Calculated properties

Calculations on AcLaTl2Te3Se in Pm with hybrid DFT (HSE06) yield a formation energy of -1.40 eV/atom.